Simulation summary

regular Si-Si bond with added H and F near the interface of SiO2 on Si(001) (model 3), z = 1.6 Å into Si, with z = 0 at interface 1 by DFT-r2SCAN (remark: one site in one model; its depth differs with its charge; not checked against measurements) => passivation reaction energy (negative if exothermic) exchanging atoms with H2 molecules and F2 molecules (Fermi level at mid-gap of Si) -3.85 eV, passivation reaction energy (negative if exothermic) from HF (Fermi level at mid-gap of Si) -1.03 eV
an N vacancy with added H and F near the interface of Al2O3 on GaN(0001), 1.5 Å into the GaN from interface 1, the Ga face, (0001), of GaN against Al2O3 by DFT-HSE06 (remark: one site in one model; the defect moves or rebonds away from this site; includes a wider rearrangement of the stack; its depth differs with its charge; not checked against measurements) => passivation reaction energy (negative if exothermic) exchanging atoms with H2 molecules and F2 molecules (Fermi level at mid-gap of GaN) -3.21 eV, passivation reaction energy (negative if exothermic) from HF (Fermi level at mid-gap of GaN) -0.31 eV
V_O with H and F added, near the amorphous Al2O3/amorphous SiO2 interface, distance from interface 1 into the amorphous Al2O3: 1.2 Å by DFT-r2SCAN (remark: one site in one model; a nearby site is lower; a lower state of another sort isn't counted; includes a wider rearrangement of the stack; a lower structure may be missing; not checked against measurements) => passivation reaction energy (negative if exothermic) exchanging atoms with H2 molecules and F2 molecules (Fermi level at mid-gap of amorphous Al2O3) -6.09 eV, passivation reaction energy (negative if exothermic) from HF (Fermi level at mid-gap of amorphous Al2O3) -3.27 eV